Calculated properties

Within rev-vdW-DF2, a substitutional Zr atom in the top layer of Pt(111) is found to have a h_Zr above the clean-surface top atomic plane of 0.06 Å, a Δr(Zr) relative to the lattice site of 0.06 Å, a Zr–Pt nearest-neighbour distance of 2.79 Å, a Zr Bader charge of 1.78 e and a maximum host-atom displacement of 0.07 Å. Zr in place of one Ru atom in the top plane of the Ru(10-10) surface was studied in rev-vdW-DF2, where its h_Zr above the clean-surface top atomic plane equals 0.36 Å, its Δr(Zr) relative to the lattice site equals 0.36 Å, its Zr–Ru nearest-neighbour distance equals 2.74 Å, its Zr Bader charge equals 1.31 e and its maximum host-atom displacement equals 0.09 Å.